r²SCAN+U and HSE06 run on spinel cobalt ferrite (Fd-3m) finished: highest polar longitudinal frequency = 642 cm-1
r2SCAN run on Cu3NbSe2S2 (Cmm2) finished: highest polar longitudinal frequency = 432 cm-1